Q: What does DFT-r2SCAN give for stannite Cu$_{2}$CdSnSe$_{4}$ (#121) (shear strain of +4.5% between the [100] and [001] directions)?
A: The calculated E$_{g}$ is 0.00 eV.
In experiments on unstrained Cu2CdSnSe4 (I-42m), the band gap is 0.9 eV.

Q: What does DFT-PBEsol give for V$_{2}$AlC MAX phase?
A: The atomic volume is 11.7 A^3/atom.